First-principles data

We ran r2SCAN with semicore states on an O atom (bonded to 2 In and 1 Ga at 1.85 to 2.10 Å) in InGaZnO4 (amorphous, low density, 5.24 g/cm³) (no defects, quench #8) (remark: such values missed their lab check; a learned potential made the glass) and found that its ¹⁷O NMR quadrupolar coupling parameter C_Q is 5.06 MHz.